At the r²SCAN+rVV10 level, tetragonal (P42/nmc) HfO2 with Sc on 6.25% of the cation sites and Ta on 6.25% of the cation sites (stress-free, one quasi-random Hf28Sc2Ta2O64 cell) (remark: not checked against measurements) shows a shortest edge of the pseudocubic cell of 5.042 Å, a middle edge of the pseudocubic cell of 5.045 Å and a longest edge of the pseudocubic cell of 5.176 Å.